When $\mathrm{Zr_{Ta}}$ (site 3 of 4) in HfTa$_2$WC$_4$ in R3m (dopant: Zr, 25%) is calculated with rev-vdW-DF2, the mean density of states in a window of roughly ±0.4 eV centred on E$_F$ is 0.299 states/eV per atom. When ScS(11-20) surface in P6$_3$/mmc (3.6 Å thick film) is calculated with GGA-PBEsol, the mean density of states in a window of roughly ±0.4 eV centred on E$_F$ is 0.638 states/eV per atom. We ran TM on $\mathrm{W_{Ta}}$ in a sheet of TaMoS$_2$Te$_2$ (1/6 substitution) and found that its mean density of states in a window of roughly ±0.4 eV centred on E$_F$ is 0.555 states/eV per atom. We ran GGA-PBEsol on Mg$_2$ZnIn$_8$ in P4/mmm and found that its mean density of states in a window of roughly ±0.4 eV centred on E$_F$ is 0.439 states/eV per atom. When Hf substituting for Ti (next to 4 Cu and 4 Ru) in Ti4Ru3Cu in Pmmm (1 in 16) is calculated with r2SCAN meta-GGA, the mean density of states in a window of roughly ±0.4 eV centred on E$_F$ is 0.566 states/eV per atom. We ran HSE06 hybrid DFT on MgIrGe in P4/nmm and found that its mean density of states in a window of roughly ±0.4 eV centred on E$_F$ is 0.318 states/eV per atom. We ran v2-sregTM on LaSc$_2$In$_3$ in P4/mmm and found that its mean density of states in a window of roughly ±0.4 eV centred on E$_F$ is 0.712 states/eV per atom. When neutral $\mathrm{V_{N}}$ in Y$_2$PtN$_2$ in I4/mmm (25-atom supercell) is calculated with r2SCAN+SOC, the mean density of states in a window of roughly ±0.4 eV centred on E$_F$ is 0.161 states/eV per atom.